Computed values

Nb$_{6}$TaZr (Amm2); AM05; electronic density of states near the Fermi level (within about 0.2 eV): 1.531 states/eV per atom
Al$_{5}$NiCo$_{2}$ (I4mm); vdW-DF3-opt2; electronic density of states near the Fermi level (within about 0.2 eV): 0.562 states/eV per atom